Simulation summary

Task: estimate the PET-OMat-S (machine-learned potential) result for an isolated sheet of PtPBr [P3m1] (2 monolayers) (remark: doubtful: it includes the strain energy of another functional's geometry).
Answer: cleaving energy -0.08 J/m²

Task: estimate the PBE+D3(BJ) result for an isolated sheet of aluminum chloride [C2/m] (2 monolayers).
Answer: cleaving energy 0.19 J/m²

Task: estimate the PBE+D3(BJ) result for a sheet of W3S5Te [Cm] (1 layer).
Answer: cleaving energy 0.54 J/m²

Q: What does PBE+D3(BJ) give for a sheet of SnPt2Se6 [C2/m] (1 layer)?
A: The cleaving energy is 0.50 J/m².